Crystal	Space group	System	Functional	Density of states within about 0.4 eV of the Fermi level [states/eV per atom]
tantalum tungsten sulfide TaWS₄	R3m, rhombohedral	point defect P_S (site 4 of 4), 1-in-16 replacement	rev-vdW-DF2	0.338